According to PBEsol, SiC: 4H-SiC with 3 C removed, structure e26c1d has an energy referenced to the starting point of 0.21 eV.

According to PBEsol, C: diamond with 1 C and 3 H added, in charge state +1, structure e97019 has an energy referenced to the starting point of -2.22 eV.

According to PBEsol, Si: silicon with 2 N, 1 Si and 1 H added, in charge state +1, structure 38df44 has an energy referenced to the starting point of -0.79 eV.

At the DFT (r2SCAN) level, HfO2: monoclinic HfO2 with 1 N and 1 O added, in charge state −1, structure 3fd321 shows an energy referenced to the starting point of -2.50 eV.